Calculated properties

We ran HSE on MnFePdNi5 (space group Amm2) and found that its DOS near EF (about ±0.2 eV) is 0.168 states/eV per atom, its electron spin polarization in an energy window around EF is 16.03 % and its maximum spin magnetic moment on a single atom is 4.033 Bohr magnetons.
We ran MS2 on layered perovskite distrontium ruthenate (space group I4/mmm) (pressure: 10 GPa) and found that its DOS near EF (about ±0.2 eV) is 0.459 states/eV per atom.
When Ti2Mo2Ru (space group I4/mmm) (-1.2% uniaxial strain along [100]) is calculated with GGA-PBEsol, the DOS near EF (about ±0.2 eV) is 0.479 states/eV per atom, the E(ε) − E(0) is 2.769 meV/atom and the uniaxial normal stress (compression negative) is -4.586 GPa.
When NbMo2SiN2 (space group P4mm) is calculated with r²SCAN, the DOS near EF (about ±0.2 eV) is 0.686 states/eV per atom.
When orthorhombic perovskite strontium molybdate(IV) (space group Imma) (uniaxial strain ε = +1.5% along [001]) is calculated with DFT-LDA (remark: doubtful), the DOS near EF (about ±0.2 eV) is 0.391 states/eV per atom.
We ran BLYP on TiFe3Ga2 (space group P4/mmm) and found that its DOS near EF (about ±0.2 eV) is 0.786 states/eV per atom, its electron spin polarization in an energy window around EF is -53.66 % and its maximum spin magnetic moment on a single atom is 1.200 Bohr magnetons.
We ran r²SCAN on CoPt2Cu2 (space group P-3m1) (uniaxial strain ε = -1.2% along [0001]) and found that its DOS near EF (about ±0.2 eV) is 0.673 states/eV per atom, its electron spin polarization in an energy window around EF is -49.20 %, its maximum spin magnetic moment on a single atom is 2.072 Bohr magnetons, its E(ε) − E(0) is 1.725 meV/atom and its uniaxial normal stress (compression negative) is -3.281 GPa.
When Hf5N4 (space group I4/m) (-1.2% isotropic strain within the (110) plane) is calculated with r²SCAN (remark: doubtful: the k-mesh, or the interpolation on it, may be too coarse), the DOS near EF (about ±0.2 eV) is 0.430 states/eV per atom.
We ran BLYP on MoPdNi2Ge2 (space group P4mm) (strained +5.4% in shear between [110] and [001]) and found that its DOS near EF (about ±0.2 eV) is 0.827 states/eV per atom.
We ran HSE on Au2NiSn (space group R3m) (strained +3.6% in shear between [1-100] and [0001]) and found that its DOS near EF (about ±0.2 eV) is 0.379 states/eV per atom, its mean magnitude of the group velocity on the Fermi surface is 8.636 10⁵ m/s, its E(ε) − E(0) is 0.778 meV/atom and its shear stress τ is 0.458 GPa.
We ran rev-vdW-DF2 on PdAu2F5 (space group C2/m) (uniaxial strain ε = +1% along [100]) (remark: doubtful) and found that its DOS near EF (about ±0.2 eV) is 0.408 states/eV per atom.
We ran DFT-LDA on PdNi5 (space group P-62m) (using the MnNi5 cell parameters) and found that its DOS near EF (about ±0.2 eV) is 1.877 states/eV per atom, its electron spin polarization in an energy window around EF is -82.65 % and its maximum spin magnetic moment on a single atom is 0.654 Bohr magnetons.